Computed values

* Pd2Si [P-62m], Cd migration by the vacancy mechanism, on Pd's site, paired with a vacancy of Pd: RPBE on r2SCAN geometries (remark: not checked against measurements; activation energies built on it missed their lab check) barrier to migration parallel to the (001) plane 1.07 eV, upper limit on the migration energy for diffusion in all three dimensions 1.32 eV, E_saddle,max (solute hops) − E_min (solute–vacancy pair) 0.09 eV
* *Hf(NH3)Cl → *Hf(NH2)Cl + *H on the Hf/N-terminated HfN(100) facet: harmonic transition-state theory on RPBE//rev-vdW-DF2 (remark: the barrier may be too low, as DFT didn't follow the whole path) lg(k_fwd/s⁻¹) at 200 °C 9.7, lg(k_fwd/s⁻¹) at 300 °C 10.2, lg(k_fwd/s⁻¹) at 400 °C 10.5, log10 of the reverse reaction rate per site in s⁻¹ at unit coverages and 300 °C -3.9